Computed values

Within r2SCAN+rVV10, Fr3RbSe2 [P-4m2] is found to have a volume of 49.2 Å3/atom.
BaLaNpO₆ [P3̄1c, #163] was studied in DFT (r2SCAN), where its magnitude of the O quadrupole coupling constant equals 1.76 MHz and its highest O NQR frequency equals 0.518 MHz.